Simulation summary

rev-vdW-DF2 predicts that orthorhombic Sn2AsBr in Pmn2_1, #31 (+2% biaxial strain in the (010) plane, other dimensions held) has an average nearest-neighbor distance of 2.791 angstrom, a smallest first-neighbour distance of bromine of 2.923 angstrom and a longest Br bond length in the first coordination shell of 2.923 angstrom.
PBEsol predicts that a two-dimensional (2D) nanosheet of WSTe has an average nearest-neighbor distance of 2.514 angstrom, a thickness d from the bottommost to the topmost atom of 3.386 angstrom, a unit-cell parameter a of 3.316 angstrom and a W-site bond length averaged over the 6 nearest neighbours of 2.561 angstrom.
PBEsol predicts that tetragonal zinc germanium phosphide in I-42d, #122 (on the lattice of SnGeP2) has an average nearest-neighbor distance of 2.490 angstrom and a Zn-site bond length averaged over the 4 nearest neighbours of 2.632 angstrom.
PBEsol gives cubic silver oxide (+1.6% biaxial strain in the (110) plane, other dimensions held) an average nearest-neighbor distance of 2.058 angstrom, a smallest first-neighbour distance of silver of 2.058 angstrom and a longest Ag bond length in the first coordination shell of 2.059 angstrom.
PBEsol gives tetragonal Ir2Cu in I4/mcm, #140 (on the lattice of Co2Cu) an average nearest-neighbor distance of 2.333 angstrom and an Ir-site bond length averaged over the 5 nearest neighbours of 2.380 angstrom.
r2SCAN predicts that trigonal Cd7ZnSe8 in P3m1, #156 (+3.6% shear strain between [11-20] and [0001]) has an average nearest-neighbor distance of 2.615 angstrom, a smallest first-neighbour distance of zinc of 2.457 angstrom and a longest Zn bond length in the first coordination shell of 2.580 angstrom.
PBE+D3(BJ) gives trigonal tellurium in P3_121, #152 (+1.5% biaxial strain in the (10-10) plane, other dimensions held) an average nearest-neighbor distance of 2.915 angstrom, a smallest first-neighbour distance of tellurium of 2.915 angstrom and a longest Te bond length in the first coordination shell of 2.919 angstrom.
PBE gives trigonal WMo5N6 in P-3m1, #164 (+2.25% shear strain between [0001] and [11-20]) an average nearest-neighbor distance of 2.156 angstrom, a smallest first-neighbour distance of tungsten of 2.159 angstrom and a longest W bond length in the first coordination shell of 2.199 angstrom.
PBE predicts that hexagonal lanthanum oxysulfide in P-3m1, #164 (+1.5% biaxial strain in the (0001) plane, other dimensions held) has an average nearest-neighbor distance of 2.542 angstrom, a smallest first-neighbour distance of sulfur of 3.084 angstrom and a longest S bond length in the first coordination shell of 3.084 angstrom.
PBEsol gives tetragonal barium iron tantalate in P4/mmm, #123 (on the lattice of Ba2ScTaO6) an average nearest-neighbor distance of 2.164 angstrom and a Fe-site bond length averaged over the 6 nearest neighbours of 2.087 angstrom.
PBEsol gives orthorhombic Ga3Al2As2Sb3 in Imm2, #44 (+5.4% shear strain between [001] and [010]) an average nearest-neighbor distance of 2.517 angstrom, a smallest first-neighbour distance of arsenic of 2.441 angstrom and a longest As bond length in the first coordination shell of 2.516 angstrom.
r2SCAN gives hcp iridium (+2% biaxial strain in the (0001) plane, other dimensions held) an average nearest-neighbor distance of 2.739 angstrom, a smallest first-neighbour distance of iridium of 2.739 angstrom and a longest Ir bond length in the first coordination shell of 2.790 angstrom.
PBEsol predicts that CsScF4 in I-4m2 (on the lattice of CsGaF4) (remark: doubtful) has an average nearest-neighbor distance of 2.083 angstrom and a Sc-site bond length averaged over the 4 nearest neighbours of 1.904 angstrom.
PBEsol predicts that wurtzite nickel oxide (on the lattice of ZnO) has an average nearest-neighbor distance of 1.931 angstrom and a Ni-site bond length averaged over the 4 nearest neighbours of 1.971 angstrom.
PBE gives hexagonal LiZnC12 in P6/mmm, #191 (on the lattice of LiMgC12) an average nearest-neighbor distance of 1.569 angstrom and a Zn-site bond length averaged over the 12 nearest neighbours of 2.581 angstrom.
PBEsol predicts that Ta2Nb2WC5 in R-3m (+2% biaxial strain in the (0001) plane, other dimensions held) has an average nearest-neighbor distance of 2.231 angstrom, a smallest first-neighbour distance of niobium of 2.243 angstrom and a longest Nb bond length in the first coordination shell of 2.270 angstrom.